Calculated properties

Ti2NbW3N6 (R3, #146); vdW-DF-cx; average DOS within approximately ±0.4 eV of the Fermi level: 0.331 states/eV per atom
HfTaNi4Si4 (Cmmm, #65), under an applied pressure of 10 GPa; r²SCAN; average DOS within approximately ±0.2 eV of the Fermi level: 0.507 states/eV per atom
Hf3Se2 (I4/mmm, #139); HSE06+D3(BJ); volume: 19.8 Å³ per atom
YCu4In (F-43m, #216); GGA-PBEsol; volume: 15.1 Å³ per atom
KSnH (Ama2, #40), (001) biaxial strain, ε = -2%; GGA-PBEsol; lowest zone-center optical phonon frequency (negative if imaginary): 26.91 cm^-1
Ba4SeTe3 (Cmmm), +0.8% biaxial strain in the (001) plane; r²SCAN; lowest zone-center optical phonon frequency (negative if imaginary): 44.74 cm^-1; average high-frequency dielectric constant: 5.168; directionally averaged long-wavelength refractive index: 2.273
K3H3BrCl2I3 (P1, #1); GGA-PBEsol; formation energy from the elements: -1.06 eV per atom
Zr3PdZn2 (P4/mmm, #123); r²SCAN; volume: 18.4 Å³ per atom
InGa3P2Sb2 (Pm), -1.5% uniaxial strain along [100]; HSE; ΔE vs. the undeformed cell: 2.275 meV per atom; stress along the uniaxial loading direction (positive for tension): -1.903 GPa
ordered Ge0.25Sn0.625Si0.125 (Cmm2, #35); r²SCAN; volume: 31.7 Å³ per atom
Zr3Ti3Ge2As (P-62m, #189), (0001) biaxial strain, ε = +2%; r²SCAN+D3(BJ); average DOS within approximately ±0.2 eV of the Fermi level: 0.360 states/eV per atom; direction-averaged in-plane stress σ_ip (positive for tension): 4.553 GPa
Ta2Nb2CN (P3m1, #156), (11-20) biaxial strain, ε = +2%; HSE; volume: 13.9 Å³ per atom